Calculated properties

Formula  Space group  Case  Method  Result
Cu2CdSnSSe3  Cm, #8  -  GGA-PBEsol  lowest optical phonon at the zone centre (negative if imaginary) 47.94 cm⁻¹
AgSn2  Fm-3m, #225  -  PET-OMat-S (machine-learned potential)  lowest optical phonon at the zone centre (negative if imaginary) 65.32 cm⁻¹
MoPd4  I4/m, #87  biaxially strained by +2% in the (001) plane  MEAM (force field)  lowest optical phonon at the zone centre (negative if imaginary) 114.9 cm⁻¹
LaZr3  P-6m2, #187  -  PET-OMat-S (machine-learned potential)  lowest optical phonon at the zone centre (negative if imaginary) 39.12 cm⁻¹
Sb3S2  R-3m, #166  -  HSE06 hybrid DFT  lowest optical phonon at the zone centre (negative if imaginary) 29.43 cm⁻¹
CrB-type tungsten monoboride  -  under uniaxial strain of +1% in the [001] direction, other dimensions fixed  r2SCAN meta-GGA  lowest optical phonon at the zone centre (negative if imaginary) 156.0 cm⁻¹
Li7TaO6  R3, #146  under biaxial strain of +2.4% in the (0001) plane, other dimensions fixed  GGA-PBEsol  lowest optical phonon at the zone centre (negative if imaginary) 162.2 cm⁻¹; mean electronic relative permittivity 3.464; long-wavelength refractive index (mean over directions) 1.861; birefringence (extraordinary less ordinary index) 0.030
half-Heusler CuMgBi  F-43m  at 3 GPa  HISS  lowest optical phonon at the zone centre (negative if imaginary) 154.6 cm⁻¹
BeHg3S2Se2  Fmm2, #42  biaxially strained by +2% in the (001) plane  SevenNet-0+D3(BJ) (machine-learned potential)  lowest optical phonon at the zone centre (negative if imaginary) 23.40 cm⁻¹
ordered Ge1.5Si1.5C  Pmm2, #25  -  GFN1-xTB (tight binding)  lowest optical phonon at the zone centre (negative if imaginary) 78.26 cm⁻¹
Ta2CuRuNi2Ga2  C222  on the lattice of V2CuRuNi2Ga2  r2SCAN meta-GGA  lowest optical phonon at the zone centre (negative if imaginary) 63.85 cm⁻¹
CoCuAl  P4/nmm, #129  -  r2SCAN meta-GGA  lowest optical phonon at the zone centre (negative if imaginary) 136.4 cm⁻¹
hexagonal trinickel nitride  -  biaxially strained by +1.2% in the (10-10) plane  r2SCAN meta-GGA  lowest optical phonon at the zone centre (negative if imaginary) 137.7 cm⁻¹
CsZn4P2As  P4/mmm, #123  in the unit cell of CsCd4P2As  r2SCAN meta-GGA  lowest optical phonon at the zone centre (negative if imaginary) 15.05 cm⁻¹
NiSi2P3  Imm2, #44  [100] axis strained uniaxially by +3%  MACE-MPA-0 (machine-learned potential)  lowest optical phonon at the zone centre (negative if imaginary) 97.92 cm⁻¹
zirconium disulphide  R-3m, #166  -  r2SCAN+D3(BJ)  lowest optical phonon at the zone centre (negative if imaginary) 20.70 cm⁻¹
Ag2Ga2GeO6  C2/m  at 6 GPa  GGA-PBEsol  lowest optical phonon at the zone centre (negative if imaginary) 59.99 cm⁻¹
HfTi2S6  R-3, #148  -  HSE06+D3  lowest optical phonon at the zone centre (negative if imaginary) 74.07 cm⁻¹
ordered InSe0.75S0.25  R3m, #160  biaxially strained by +2% in the (0001) plane  r2SCAN+D3(BJ)  lowest optical phonon at the zone centre (negative if imaginary) 19.52 cm⁻¹
HfTiAu  P4/nmm  -  HSE06 hybrid DFT  lowest optical phonon at the zone centre (negative if imaginary) 63.43 cm⁻¹
indium mononitride  P-6m2, #187  -  PET-OMAD-S (machine-learned potential)  lowest optical phonon at the zone centre (negative if imaginary) 208.6 cm⁻¹
ordered Mg0.125Hg0.25Zn0.625Se  P3m1, #156  -  PET-OMAD-S+D3(BJ) (machine-learned potential)  lowest optical phonon at the zone centre (negative if imaginary) 17.14 cm⁻¹
Y6PO12  R-3  -  HSE06 hybrid DFT  lowest optical phonon at the zone centre (negative if imaginary) 91.74 cm⁻¹
Ni2PtPd  P4/mmm  -  MACE-MPA-0 (machine-learned potential)  lowest optical phonon at the zone centre (negative if imaginary) 120.6 cm⁻¹